Relaxed structures from a DFT study of SiH2Cl2 adsorbed on Si-terminated tetragonal WSi2(112) precovered with 8.0 Cl per nm²

They can include metastable forms and reference structures, such as a clean host or a free molecule. Learned potentials proposed many of the starting structures, and made any amorphous part.

A slab (Cl12H2Si61W24), relaxed in rev-vdW-DF2 with the first 48 atoms held:
99
Lattice="12.8777 0 0 -3.2607 9.6582 0 0 0 27.5" pbc="T T F"
Si 3.079 3.092 6
Si 9.518 3.092 6
Si -0.154 6.311 6
Si 6.285 6.311 6
Si 3.051 9.531 6
Si 9.49 9.531 6
Si 5.51 2.3 6.67
Si 11.949 2.3 6.67
Si 2.276 5.519 6.67
Si 8.715 5.519 6.67
Si -0.957 8.739 6.67
Si 5.482 8.739 6.67
W 1.479 1.485 7.322
W 7.918 1.485 7.322
W 4.685 4.705 7.322
W 11.124 4.705 7.322
W 1.451 7.924 7.322
W 7.89 7.924 7.322
Si 3.887 0.671 7.973
Si 10.326 0.671 7.973
Si 0.654 3.89 7.973
Si 7.093 3.89 7.973
Si 3.86 7.109 7.973
Si 10.299 7.109 7.973
Si 3.085 3.098 8.643
Si 9.524 3.098 8.643
Si -0.148 6.317 8.643
Si 6.29 6.317 8.643
Si 3.057 9.537 8.643
Si 9.496 9.537 8.643
W 5.493 2.283 9.294
W 11.932 2.283 9.294
W 2.26 5.503 9.294
W 8.699 5.503 9.294
W -0.973 8.722 9.294
W 5.465 8.722 9.294
Si 1.462 1.468 9.946
Si 7.901 1.468 9.946
Si 4.668 4.688 9.946
Si 11.107 4.688 9.946
Si 1.435 7.907 9.946
Si 7.874 7.907 9.946
Si 3.893 0.676 10.616
Si 10.332 0.676 10.616
Si 0.66 3.896 10.616
Si 7.099 3.896 10.616
Si 3.866 7.115 10.616
Si 10.304 7.115 10.616
W 3.063 3.089 11.244
W 3.047 9.538 11.244
W 9.517 3.08 11.26
W -0.152 6.303 11.268
W 6.288 6.315 11.252
W 9.475 9.531 11.284
Si 11.995 2.227 11.893
Si 2.268 5.52 11.868
Si 8.692 5.478 11.912
Si -0.948 8.769 11.894
Si 5.477 8.756 11.87
Si 5.509 2.289 12.016
Si 11.065 4.809 12.601
Si 7.905 1.504 12.695
Si 4.689 4.687 12.723
Si 7.849 7.911 12.733
Si 1.462 1.504 12.838
Si 1.447 7.898 12.794
W 3.87 7.128 13.112
W 10.31 7.135 13.121
W 3.91 0.688 13.212
W 10.287 0.695 13.236
W 7.139 3.945 13.243
W 0.707 3.951 13.2
Si 3.113 3.119 13.809
Si 6.199 6.343 13.829
Si 3.028 9.533 13.829
Si -0.189 6.302 13.86
Si -3.143 9.425 13.881
Si 11.294 2.986 14.046
Si 9.047 2.748 14.534
Si 2.5 5.499 14.474
Si 8.618 5.811 14.5
Si -0.749 8.627 14.544
Si 5.307 8.858 14.485
Cl 11.556 0.177 15.458
Si 4.554 1.46 15.497
Cl 6.015 3.244 15.477
Cl -0.027 3.235 15.592
Cl 2.331 5.663 16.538
Cl 5.433 8.545 16.541
Cl 9.029 2.45 16.61
Cl 8.464 5.985 16.578
Cl -1.014 8.506 16.617
Cl 5.6 0.242 16.846
Cl 3.164 2.319 16.822
H -1.27 5.396 17.205
Si -1.273 5.162 18.668
Cl -0.776 3.192 19.009
H 10.294 5.431 19.303
Cl 0.138 6.386 19.526

A slab (Cl12H2Si61W24), relaxed in rev-vdW-DF2 with the first 48 atoms held:
99
Lattice="12.8777 0 0 -3.2607 9.6582 0 0 0 27.5" pbc="T T F"
Si 3.079 3.092 6
Si 9.518 3.092 6
Si -0.154 6.311 6
Si 6.285 6.311 6
Si 3.051 9.531 6
Si 9.49 9.531 6
Si 5.51 2.3 6.67
Si 11.949 2.3 6.67
Si 2.276 5.519 6.67
Si 8.715 5.519 6.67
Si -0.957 8.739 6.67
Si 5.482 8.739 6.67
W 1.479 1.485 7.322
W 7.918 1.485 7.322
W 4.685 4.705 7.322
W 11.124 4.705 7.322
W 1.451 7.924 7.322
W 7.89 7.924 7.322
Si 3.887 0.671 7.973
Si 10.326 0.671 7.973
Si 0.654 3.89 7.973
Si 7.093 3.89 7.973
Si 3.86 7.109 7.973
Si 10.299 7.109 7.973
Si 3.085 3.098 8.643
Si 9.524 3.098 8.643
Si -0.148 6.317 8.643
Si 6.29 6.317 8.643
Si 3.057 9.537 8.643
Si 9.496 9.537 8.643
W 5.493 2.283 9.294
W 11.932 2.283 9.294
W 2.26 5.503 9.294
W 8.699 5.503 9.294
W -0.973 8.722 9.294
W 5.465 8.722 9.294
Si 1.462 1.468 9.946
Si 7.901 1.468 9.946
Si 4.668 4.688 9.946
Si 11.107 4.688 9.946
Si 1.435 7.907 9.946
Si 7.874 7.907 9.946
Si 3.893 0.676 10.616
Si 10.332 0.676 10.616
Si 0.66 3.896 10.616
Si 7.099 3.896 10.616
Si 3.866 7.115 10.616
Si 10.304 7.115 10.616
W 3.069 3.096 11.229
W 6.286 6.294 11.247
W 9.501 3.095 11.273
W -0.162 6.318 11.256
W 3.061 9.527 11.277
W 9.489 9.526 11.281
Si 5.477 2.3 11.903
Si 11.946 2.326 11.888
Si 2.276 5.484 11.898
Si 8.751 5.457 11.908
Si -0.964 8.73 11.88
Si 5.443 8.702 12.068
Si 4.672 4.709 12.571
Si 7.83 8.055 12.582
Si 1.509 1.525 12.703
Si 7.914 1.484 12.696
Si 11.109 4.708 12.818
Si 1.438 7.917 12.765
W 3.876 0.674 13.125
W 0.689 3.921 13.147
W 10.381 0.738 13.169
W 7.019 3.923 13.234
W 3.861 7.065 13.213
W 10.366 7.159 13.207
Si 6.191 0.055 13.838
Si 9.706 3.019 13.849
Si -0.162 6.296 13.817
Si 9.531 9.584 13.854
Si 7.93 6.258 14.017
Si 2.761 2.884 14.39
Si -0.769 2.327 14.537
Si 5.17 2.559 14.479
Si 2.203 5.641 14.53
Si 5.673 5.856 14.534
Si -0.866 8.817 14.503
Si 4.426 8.48 15.143
Cl 8.301 3.402 15.441
Cl 6.347 9.518 15.419
Cl 9.531 6.479 15.549
Cl 2.232 2.337 16.361
Cl 5.539 2.135 16.503
Cl 11.708 2.401 16.594
Cl 5.619 5.567 16.612
Cl 1.911 5.707 16.592
Cl -0.811 8.535 16.566
Cl 3.839 8.537 17.111
Cl 8.423 8.632 18.307
Cl 8.796 5.315 18.815
H 6.41 6.854 19.379
Si 7.877 7.033 19.481
H 8.34 7.295 20.863

A slab (Cl12H2Si61W24), relaxed in rev-vdW-DF2 with the first 48 atoms held:
99
Lattice="12.8777 0 0 -3.2607 9.6582 0 0 0 27.5" pbc="T T F"
Si 3.079 3.092 6
Si 9.518 3.092 6
Si -0.154 6.311 6
Si 6.285 6.311 6
Si 3.051 9.531 6
Si 9.49 9.531 6
Si 5.51 2.3 6.67
Si 11.949 2.3 6.67
Si 2.276 5.519 6.67
Si 8.715 5.519 6.67
Si -0.957 8.739 6.67
Si 5.482 8.739 6.67
W 1.479 1.485 7.322
W 7.918 1.485 7.322
W 4.685 4.705 7.322
W 11.124 4.705 7.322
W 1.451 7.924 7.322
W 7.89 7.924 7.322
Si 3.887 0.671 7.973
Si 10.326 0.671 7.973
Si 0.654 3.89 7.973
Si 7.093 3.89 7.973
Si 3.86 7.109 7.973
Si 10.299 7.109 7.973
Si 3.085 3.098 8.643
Si 9.524 3.098 8.643
Si -0.148 6.317 8.643
Si 6.29 6.317 8.643
Si 3.057 9.537 8.643
Si 9.496 9.537 8.643
W 5.493 2.283 9.294
W 11.932 2.283 9.294
W 2.26 5.503 9.294
W 8.699 5.503 9.294
W -0.973 8.722 9.294
W 5.465 8.722 9.294
Si 1.462 1.468 9.946
Si 7.901 1.468 9.946
Si 4.668 4.688 9.946
Si 11.107 4.688 9.946
Si 1.435 7.907 9.946
Si 7.874 7.907 9.946
Si 3.893 0.676 10.616
Si 10.332 0.676 10.616
Si 0.66 3.896 10.616
Si 7.099 3.896 10.616
Si 3.866 7.115 10.616
Si 10.304 7.115 10.616
W 3.069 3.096 11.228
W 6.286 6.294 11.249
W 9.501 3.095 11.273
W -0.162 6.318 11.255
W 3.061 9.526 11.277
W 9.489 9.526 11.28
Si 5.476 2.3 11.903
Si 11.946 2.327 11.888
Si 2.276 5.483 11.898
Si 8.751 5.457 11.909
Si -0.965 8.73 11.88
Si 5.443 8.702 12.069
Si 4.672 4.708 12.57
Si 7.831 8.056 12.583
Si 1.509 1.525 12.704
Si 7.914 1.484 12.696
Si 11.108 4.709 12.82
Si 1.438 7.915 12.764
W 3.877 0.674 13.123
W 0.689 3.92 13.147
W 10.381 0.74 13.167
W 7.019 3.921 13.235
W 3.86 7.063 13.213
W 10.366 7.159 13.209
Si 6.191 0.053 13.838
Si 9.707 3.021 13.85
Si -0.162 6.294 13.816
Si 9.533 9.584 13.854
Si 7.923 6.259 14.018
Si 2.763 2.882 14.392
Si -0.765 2.323 14.538
Si 5.173 2.553 14.479
Si 2.202 5.64 14.531
Si 5.665 5.846 14.541
Si -0.854 8.809 14.502
Si 4.424 8.476 15.143
Cl 8.303 3.405 15.443
Cl 6.34 9.533 15.415
Cl 9.533 6.484 15.556
Cl 2.235 2.335 16.362
Cl 5.543 2.112 16.5
Cl 11.713 2.385 16.593
Cl 5.586 5.524 16.611
Cl 1.905 5.707 16.591
Cl -0.793 8.529 16.562
Cl 3.851 8.524 17.115
H 7.421 7.859 17.508
Si 7.972 7.684 18.87
Cl 8.817 5.81 18.985
Cl 9.403 9.128 19.161
H 6.947 7.8 19.933

A slab (Cl10Si60W24), relaxed in rev-vdW-DF2 with the first 48 atoms held:
94
Lattice="12.8777 0 0 -3.2607 9.6582 0 0 0 27.5" pbc="T T F"
Si 3.079 3.092 6
Si 9.518 3.092 6
Si -0.154 6.311 6
Si 6.285 6.311 6
Si 3.051 9.531 6
Si 9.49 9.531 6
Si 5.51 2.3 6.67
Si 11.949 2.3 6.67
Si 2.276 5.519 6.67
Si 8.715 5.519 6.67
Si -0.957 8.739 6.67
Si 5.482 8.739 6.67
W 1.479 1.485 7.322
W 7.918 1.485 7.322
W 4.685 4.705 7.322
W 11.124 4.705 7.322
W 1.451 7.924 7.322
W 7.89 7.924 7.322
Si 3.887 0.671 7.973
Si 10.326 0.671 7.973
Si 0.654 3.89 7.973
Si 7.093 3.89 7.973
Si 3.86 7.109 7.973
Si 10.299 7.109 7.973
Si 3.085 3.098 8.643
Si 9.524 3.098 8.643
Si -0.148 6.317 8.643
Si 6.29 6.317 8.643
Si 3.057 9.537 8.643
Si 9.496 9.537 8.643
W 5.493 2.283 9.294
W 11.932 2.283 9.294
W 2.26 5.503 9.294
W 8.699 5.503 9.294
W -0.973 8.722 9.294
W 5.465 8.722 9.294
Si 1.462 1.468 9.946
Si 7.901 1.468 9.946
Si 4.668 4.688 9.946
Si 11.107 4.688 9.946
Si 1.435 7.907 9.946
Si 7.874 7.907 9.946
Si 3.893 0.676 10.616
Si 10.332 0.676 10.616
Si 0.66 3.896 10.616
Si 7.099 3.896 10.616
Si 3.866 7.115 10.616
Si 10.304 7.115 10.616
W 3.062 3.088 11.247
W 3.047 9.538 11.244
W 9.517 3.08 11.258
W -0.151 6.303 11.265
W 6.289 6.315 11.253
W 9.475 9.532 11.286
Si 11.994 2.228 11.895
Si 2.267 5.52 11.867
Si 8.693 5.478 11.911
Si -0.948 8.77 11.894
Si 5.478 8.756 11.87
Si 5.509 2.287 12.017
Si 11.065 4.808 12.599
Si 7.905 1.502 12.693
Si 4.689 4.686 12.723
Si 7.851 7.911 12.735
Si 1.46 1.508 12.848
Si 1.45 7.899 12.79
W 3.872 7.128 13.111
W 10.312 7.133 13.117
W 3.912 0.687 13.213
W 10.288 0.696 13.233
W 7.138 3.943 13.243
W 0.703 3.954 13.207
Si 3.111 3.116 13.814
Si 6.204 6.342 13.83
Si 3.032 9.532 13.83
Si -0.187 6.303 13.851
Si -3.132 9.422 13.882
Si 11.287 2.993 14.051
Si 9.04 2.737 14.533
Si 2.51 5.495 14.472
Si 8.635 5.794 14.5
Si -0.736 8.615 14.547
Si 5.315 8.851 14.484
Cl 11.565 0.188 15.452
Si 4.557 1.46 15.495
Cl 6.006 3.251 15.477
Cl -0.084 3.306 15.635
Cl 2.353 5.666 16.537
Cl 5.448 8.525 16.539
Cl 9.001 2.415 16.602
Cl 8.542 5.947 16.576
Cl -0.985 8.438 16.617
Cl 5.62 0.25 16.84
Cl 3.156 2.303 16.82
